Simulation summary

AgHg2GaTe4 [I-4, tetragonal] was studied in HSE06 hybrid DFT, where its mean atomic volume equals 33 Å³/atom.
CO2 [Pnma, orthorhombic] (at 1 gigapascals) was studied in HSE06+D3, where its computed band gap equals 8.5 eV.
Within PBEsol+DMFT, L21 MnFe2Si (+2% isotropic strain within the (001) plane) is found to have a maximum dynamically screened moment of a d shell in the paramagnetic state of 2.648 Bohr magnetons and a max. instantaneous d moment of 3.001 Bohr magnetons.
Within r²SCAN+D3(BJ), C4H5N3O2 [P1, triclinic] (at 2 gigapascals) (remark: doubtful) is found to have a CBM effective mass of 2.86 m_e.
LaGaOSe2 [P4/nmm] was studied in HSE06 hybrid DFT, where its computed smallest direct gap equals 1.847 eV.
ZrFeCo4 [F-43m] was studied in DFT-LDA, where its magnetic moment equals 1.1 μ_B/atom.
Y4C3 [I-43d, cubic] (at 1.5 gigapascals) was studied in mTASK, where its hole eff. mass (directional harmonic avg.) equals 0.238 m_e.
Within HSE06 hybrid DFT, Au4SnGeSb2 [Imma, orthorhombic] (Imma configuration, 46% heteroatomic pairs) is found to have a density of states within about 0.4 eV of the Fermi energy of 0.359 states/eV per atom.
RbYbO2 [R-3m] was studied in SCAN+rVV10 (remark: doubtful), where its hole eff. mass (directional harmonic avg.) equals 0.957 m_e.
Within DFT-LDA, SnPo [F-43m, cubic] (remark: without LO-TO splitting) is found to have a maximum zone-center phonon frequency (no LO-TO splitting) of 111 cm⁻¹.
Within PBEsol+DMFT, CuO [P42/mmc, tetragonal] (+1.5% isotropic strain within the (110) plane) is found to have a maximum dynamically screened moment of a d shell in the paramagnetic state of 0.833 Bohr magnetons and a max. instantaneous d moment of 0.937 Bohr magnetons.
TiIr2Ga [I4/mmm, tetragonal] was studied in HSE06 hybrid DFT, where its mean atomic volume equals 14 Å³/atom.
ZnNbVO6 [Cm, monoclinic] (-1% strain applied along the [100] axis) was studied in HSE06 hybrid DFT, where its computed band gap equals 4.0 eV.
Within DFT-LDA, Kr [Im-3m, cubic] (at 2 gigapascals) is found to have a mean atomic volume of 32 Å³/atom.
Within GAM, CaCuF6 [R-3, rhombohedral] is found to have a spin polarization near the Fermi level of 99.67 % and a highest spin magnetic moment among all atomic sites of 0.455 Bohr magnetons.
CdI2-type SiS2 (+2.25% shear deformation between [0001] and [1-100]) was studied in HSE06+D3, where its average nearest-neighbor distance equals 2.287 Å, its smallest first-neighbour distance of sulfur equals 2.287 Å and its longest S–X distance (X = first-shell neighbor) equals 2.289 Å.